TiNbC₂ (R3̄m, no. 166), (101̄0) surface plane, film 5.4 angstroms in thickness
functional: DFT (PBE)
mean distance to the nearest neighbour: 2.020 Å
distance between the film's outermost nuclei: 4.188 Å
shortest distance between two atoms: 1.997 Å

Ti₂CN (R3̄m, no. 166)
functional: WC
density of states within about 0.2 eV of the Fermi level: 0.321 states/eV per atom
mean Fermi velocity: 6.180 10⁵ m/s

Nb₃S₃TeSe₂, 2D slab
functional: DFT (PBE)
remark: doubtful: the average over energy may be far from the value at the Fermi level itself, and can even change the other way
density of states within about 0.4 eV of the Fermi level: 0.715 states/eV per atom

HfWO₅ (Pmma, no. 51), neutral point defect Vac_O (site 4 of 4), supercell size: 28 atoms
functional: DFT (PBE)
remark: doubtful
net spin moment of the cell: 0.166 μB
largest spin moment on one atom: 0.033 μB

Ca4Sb2Se (P-6m2)
functional: DFT (PBE)
remark: doubtful: it includes the strain energy of another functional's geometry
formation energy: -1.17 eV per atom

BaNi₂As₂ (C2/m, no. 12)
functional: MACE-MPA-0 (machine-learned potential)
formation energy: -0.65 eV per atom

TiSnSe₄ (C2/m, no. 12)
functional: PBE+D3(BJ)
formation energy: -0.68 eV per atom

Co4SbAs3S4 (R3)
functional: DFT (PBEsol)
mean electron effective mass: 3.44 electron masses

Ga₃AlB₂P₆ (Cm, no. 8), neutral point defect Ga_B, supercell size: 36 atoms
functional: PBE0@PBE
theoretical widest gap near the Fermi level: 2.265 eV
theoretical gap between filled and empty levels: 2.265 eV

MgSnBi₂ (R3m, no. 160), point defect Ga_Sn, 1 of 7 replaced
functional: DFT (PBE)
lattice constant a: 4.797 Å
lattice constant c: 23.00 Å
mean distance from the doped site to its 4 nearest neighbours: 2.860 Å
change in volume per atom: -0.537 %

Ga₅As₂Sb₃ (R3m, no. 160), (112̄0) surface plane, film 4.3 angstroms in thickness
functional: DFT (PBEsol)
electron affinity: 3.74 eV

MgSn₂ZnO₄ (Cmmm, no. 65)
functional: WC
formation energy: -1.34 eV per atom

ZrSiO (P4/nmm, no. 129), neutral point defect Vac_Si, supercell size: 24 atoms
functional: optB88-vdW
density of states within about 0.4 eV of the Fermi level: 0.304 states/eV per atom

Cd4Zn4SeTe7 (Pm)
functional: PET-OMat-S+D3(BJ) (machine-learned potential)
bulk modulus: 45 GPa

Hf3TiC2N2 (P4mm), (110) surface, 4.5 Å film
functional: DFT (PBE)
work function: 2.68 eV

HfN (P63/mmc), (10-10) surface, 8.2 Å film
functional: DFT (PBE)
work function: 3.77 eV
observed: HfN (Fm-3m): work function = 3.7 eV